Computed values

Formula  Space group  experiment  Theory  Result
tetragonal PTO  P4mm, No. 99  density 7.9 g/cm³ (single crystal)  PBEsol  density 7.92 g/cm³; energy above competing phases -32 meV/atom
Li2SrGeS4  I-42m  density 3.027 g/cm³ (tetragonal, calculated from X-ray cell)  r2SCAN  density 2.98 g/cm³; energy above competing phases -40 meV/atom; cohesive energy 4.02 eV/atom
Ba2Nb2O7  P-1  -  r2SCAN  density 4.82 g/cm³; energy above competing phases 100 meV/atom; cohesive energy 6.43 eV/atom
NiTi4S8  C2/m  -  r2SCAN  density 3.67 g/cm³; energy above competing phases -2 meV/atom; cohesive energy 5.04 eV/atom; states at Fermi level 0.33 per eV per atom